Simulation summary

When ZnCaF4 in I4_1/amd is calculated with r2SCAN, the electron mass (in the ab plane) is 0.66 m_e and the electron mass (along c) is 0.62 m_e.

We ran r²SCAN+rVV10 on CrBi2Na3Se6 in C2/m and found that its electron mass (at 10° from [101]) is 0.92 m_e, its electron mass (along b) is 1.3 m_e and its electron mass (at 12° from [10−1]) is 1.9 m_e.

We ran r2SCAN on TbP5O14 in P2_1/c and found that its electron mass (at 9° from c) is 0.53 m_e and its electron mass (across that direction) is 0.56 m_e.

We ran r²SCAN+rVV10 on C14H16S4 in P-1 and found that its electron mass (along b) is 1.7 m_e and its electron mass (at 2° from a) is 8.6 m_e.

We ran r²SCAN+rVV10 on C11H13NO in P2_1 and found that its electron mass (along b) is 6.1 m_e, its electron mass (at 4° from a) is 8.3 m_e and its electron mass (at 4° from the normal to the ab plane) is 38 m_e.

When nickel metaphosphate in C2/c is calculated with r²SCAN+U, the electron mass (at 17° from the normal to the bc plane) is 34 m_e.

We ran r2SCAN on RbF2 in I4/mmm and found that its electron mass (in the ab plane) is 22 m_e and its electron mass (along c) is 6.9 m_e.

We ran r²SCAN+rVV10 on K3AtBr2 in P-3m1 and found that its electron mass (in the ab plane) is 0.35 m_e and its electron mass (along c) is 0.34 m_e.